Computed values

[r2SCAN] KHfON (space group Pca21): energy of formation = -2.09 eV per atom
[r2SCAN] AgAlCa2 (space group P2_1/m): energy of formation = -0.24 eV per atom
[r²SCAN+rVV10] C8H8N6O3 (space group P-1): energy of formation = -0.11 eV per atom
[r²SCAN+U+rVV10] BiCrBr6 (space group C2): energy of formation = -0.89 eV per atom
[r2SCAN] Al3Ni4Sc (space group R-3m): energy of formation = -0.62 eV per atom
[r²SCAN+rVV10] Fr3O3Rh (space group P2_1/m): energy of formation = -1.20 eV per atom
[r2SCAN] Ag2IrLaO6 (space group P2_1/c): energy of formation = -1.24 eV per atom
[r²SCAN+rVV10] Sb2AsS4Cl (space group C2/m): energy of formation = -0.36 eV per atom
[r2SCAN] GeInPd6Sr2 (space group C2/m): energy of formation = -0.60 eV per atom
[r²SCAN+U] Ca2CrO6V (space group P2_1/c): energy of formation = -2.86 eV per atom
[r²SCAN+rVV10] AuBi6Rh (space group R-3): energy of formation = -0.01 eV per atom
[r²SCAN+rVV10] Br6CsPu (space group R-3m): energy of formation = -1.48 eV per atom
[r²SCAN+rVV10] AgCl8Na3Tl4 (space group R-3m): energy of formation = -1.46 eV per atom
[r²SCAN+rVV10] I5IrTe8 (space group P-1): energy of formation = -0.17 eV per atom
[r²SCAN+rVV10] KNaPo5 (space group Cm): energy of formation = -0.44 eV per atom
[r2SCAN] Li4S8Sc3U (space group R-3m): energy of formation = -1.93 eV per atom
[r²SCAN+rVV10] AcK3Se6Y2 (space group C2/m): energy of formation = -2.06 eV per atom
[r2SCAN] Ac3InO6 (space group Cmc21): energy of formation = -3.17 eV per atom
[r2SCAN] Ag6Ga3Sr2 (space group R-3c): energy of formation = -0.28 eV per atom
[r²SCAN+rVV10] AmBrO5Te2 (space group I4/mmm): energy of formation = -1.74 eV per atom
[r2SCAN] Hf2Co2Ni (space group Immm): energy of formation = -0.25 eV per atom
[r2SCAN] CMgSc2Zr (space group P4/mmm): energy of formation = -0.40 eV per atom
[r2SCAN] In3Mg2Rh (space group Pmma): energy of formation = -0.34 eV per atom
[r2SCAN] O6PbPuRu (space group P-31c): energy of formation = -1.86 eV per atom
[r2SCAN] P2Sc3Te (space group P-3m1): energy of formation = -1.63 eV per atom
[r2SCAN] BCFe2Zr (space group Cmcm): energy of formation = -0.40 eV per atom
[r²SCAN+rVV10] AsBO3 (space group P-1): energy of formation = -1.88 eV per atom
[r2SCAN] Y7SiS5 (space group Cmcm): energy of formation = -1.91 eV per atom
[r2SCAN] Mn4Ru11V9 (space group Cmmm): energy of formation = -0.33 eV per atom
[r²SCAN+U] CsPuTaO6 (space group Imma): energy of formation = -2.78 eV per atom
[r²SCAN+rVV10] Mn2Na3Te4 (space group C2/c): energy of formation = -0.81 eV per atom
[r2SCAN] Ni2RuTa2 (space group P4/mbm): energy of formation = -0.28 eV per atom